{"formula": "Ti2VGe2", "sg": "P4/mbm", "xc": "HISS", "density of states within about 0.4 eV of the Fermi energy [states/eV per atom]": 0.393}
{"formula": "Y₃CuZnAg", "sg": "I4/mmm", "xc": "HSE06", "density of states within about 0.4 eV of the Fermi energy [states/eV per atom]": 0.598, "highest zone-center phonon frequency of the computed cell [1/cm]": 156.5}
{"formula": "TaWGeSi₃", "sg": "P4mm", "case": "vanadium incorporated on the W sublattice, substitution level 1/4", "xc": "HSEsol+SOC", "density of states within about 0.4 eV of the Fermi energy [states/eV per atom]": 0.213}
{"formula": "MgLa2CBi", "sg": "P4/mmm", "case": "Cd substituting for Mg, 1 in 6", "xc": "HSE06", "density of states within about 0.4 eV of the Fermi energy [states/eV per atom]": 0.354}
{"formula": "BaAg₂BSe₄", "sg": "I-42m", "xc": "TASK", "density of states within about 0.4 eV of the Fermi energy [states/eV per atom]": 0.327}
{"formula": "Ca₂AgAl₇", "sg": "P4mm", "case": "Mg_Ag, substitution level 1/4", "xc": "r²SCAN+SOC", "density of states within about 0.4 eV of the Fermi energy [states/eV per atom]": 0.232}
{"formula": "Cu2GeTe3", "sg": "Cm", "case": "Be substituting for Ge, 1 in 5", "xc": "r2SCAN", "density of states within about 0.4 eV of the Fermi energy [states/eV per atom]": 0.283}
{"formula": "NiAs-type cobalt monoantimonide", "case": "(11-20) face, 9.6 Å thick film", "xc": "HSE06", "density of states within about 0.4 eV of the Fermi energy [states/eV per atom]": 0.484}
{"formula": "Sc₆Ru₅Ge", "sg": "Immm", "case": "Sc_Ru⁰ (site 2 of 3), 24-atom supercell", "xc": "r2SCAN", "density of states within about 0.4 eV of the Fermi energy [states/eV per atom]": 0.438}
{"formula": "UAgCu₄", "sg": "F-43m", "case": "Zr_U, substitution level 1/4", "xc": "r2SCAN", "remark": "not the ground state; doubtful: the cells may be in different spin or electronic states, so their differences needn't come from the stated change", "density of states within about 0.4 eV of the Fermi energy [states/eV per atom]": 0.628, "spin polarization around the Fermi energy [%]": 35.08, "total magnetization of the cell [μ_B]": 6.806, "largest single-site spin moment (m_max) [μ_B]": 2.218}
{"formula": "Pt₂Ni₂Cu₂Al₉", "sg": "P-3m1", "case": "V_Ni⁰, 45-atom supercell", "xc": "r2SCAN", "density of states within about 0.4 eV of the Fermi energy [states/eV per atom]": 0.218}
{"formula": "Ti₅VAlC₃", "sg": "R3m", "case": "Al_V⁰, 40-atom supercell", "xc": "PBEsol", "density of states within about 0.4 eV of the Fermi energy [states/eV per atom]": 0.523, "spin polarization around the Fermi energy [%]": -0.30}
{"formula": "CaZn₂GaSi", "sg": "I-4m2", "case": "Au_Ga, substitution level 1/5", "xc": "HSE06", "density of states within about 0.4 eV of the Fermi energy [states/eV per atom]": 0.215}
{"formula": "Y₄N₃", "sg": "Pm-3m", "case": "C_N, substitution level 1/24", "xc": "HSE06", "density of states within about 0.4 eV of the Fermi energy [states/eV per atom]": 0.281}
{"formula": "TaSn2S3Se3", "sg": "P3m1", "case": "neutral Se-on-Sn antisite (site 2 of 2), 36-atom cell", "xc": "rVV10", "density of states within about 0.4 eV of the Fermi energy [states/eV per atom]": 0.280}
{"formula": "Ni₂Pt₂Al₃Si₅", "sg": "Fmm2", "xc": "r²SCAN+rVV10", "remark": "doubtful", "density of states within about 0.4 eV of the Fermi energy [states/eV per atom]": 0.237}
{"formula": "Pt₂Si₃", "sg": "P6₃/mmc", "xc": "WC", "density of states within about 0.4 eV of the Fermi energy [states/eV per atom]": 0.289}
{"formula": "LaRu₂Ga₃", "sg": "P6/mmm", "xc": "TM", "density of states within about 0.4 eV of the Fermi energy [states/eV per atom]": 0.802}
{"formula": "Zr₄NbC₂N₃", "sg": "R3m", "case": "Sn_Zr (site 2 of 4), x_Sn = 6.25%", "xc": "PBEsol", "remark": "doubtful: the cells may differ in a second way, such as a distortion that only some of them made, so their differences needn't come from the stated change", "density of states within about 0.4 eV of the Fermi energy [states/eV per atom]": 0.283}
{"formula": "Sc2VRh5B2", "sg": "P4/mbm", "case": "Zr substituting for V, 1 in 4", "xc": "r²SCAN+rVV10", "density of states within about 0.4 eV of the Fermi energy [states/eV per atom]": 0.374, "spin polarization around the Fermi energy [%]": 32.25, "total magnetization of the cell [μ_B]": 4.564, "largest single-site spin moment (m_max) [μ_B]": 1.557}
{"formula": "niobium diboride (NbB₂)", "sg": "P-3m1", "case": "Pb_Nb, substitution level 1/18", "xc": "OFR2", "density of states within about 0.4 eV of the Fermi energy [states/eV per atom]": 0.349}
{"formula": "Nb₃W₄Mo", "sg": "P4/mmm", "xc": "HSE06", "density of states within about 0.4 eV of the Fermi energy [states/eV per atom]": 0.452}
{"formula": "La2Ag3InAl4", "sg": "P-4m2", "xc": "HSE06", "density of states within about 0.4 eV of the Fermi energy [states/eV per atom]": 0.370}
{"formula": "La4PAsSb2", "sg": "P2/m", "case": "S substituting for Sb (site 2 of 2), 1 in 8", "xc": "r²SCAN+D3(BJ)+SOC", "density of states within about 0.4 eV of the Fermi energy [states/eV per atom]": 0.150}
{"formula": "NbW₄S₁₀", "sg": "Cm", "case": "V_S⁰ (site 6 of 10), 30-atom supercell", "xc": "HSE03+SOC", "density of states within about 0.4 eV of the Fermi energy [states/eV per atom]": 0.203}
{"formula": "YNpSb₂", "sg": "P4/mmm", "xc": "HSE06", "remark": "doubtful: the cell isn't fully relaxed", "density of states within about 0.4 eV of the Fermi energy [states/eV per atom]": 0.115, "spin polarization around the Fermi energy [%]": 32.84, "largest single-site spin moment (m_max) [μ_B]": 3.791, "mixing enthalpy with respect to Fm-3m NpSb and Fm-3m YSb [meV/atom]": -161.4}
{"formula": "CrRu₂Zn", "sg": "P4/mmm", "case": "V_Zn⁰, 32-atom supercell", "xc": "PBEsol", "density of states within about 0.4 eV of the Fermi energy [states/eV per atom]": 0.968, "spin polarization around the Fermi energy [%]": 8.47, "total magnetization of the cell [μ_B]": 2.811, "largest single-site spin moment (m_max) [μ_B]": 0.466}
{"formula": "Au₅Cu₄Al", "sg": "P4/mmm", "case": "Hg_Au (next to 2 Au and 8 Cu), substitution level 1/20", "xc": "SCAN+rVV10", "density of states within about 0.4 eV of the Fermi energy [states/eV per atom]": 0.278}
{"formula": "Hf₈C₄N₃", "sg": "C2/m", "case": "Ti_Hf (next to 4 C and 1 N), substitution level 1/16", "xc": "PBEsol", "density of states within about 0.4 eV of the Fermi energy [states/eV per atom]": 0.252}
{"formula": "LaCu₂GeSi", "sg": "I4mm", "case": "Cu_La⁰, 25-atom supercell", "xc": "HSE06", "density of states within about 0.4 eV of the Fermi energy [states/eV per atom]": 0.266}
{"formula": "Y₄Au₃Al", "sg": "Pmm2", "case": "Cu_Au (site 1 of 3), substitution level 1/12", "xc": "PBEsol", "density of states within about 0.4 eV of the Fermi energy [states/eV per atom]": 0.859}
{"formula": "Nb₄CoAs", "sg": "P4/mcc", "case": "V_Co⁰, 24-atom supercell", "xc": "r2SCAN", "density of states within about 0.4 eV of the Fermi energy [states/eV per atom]": 0.804}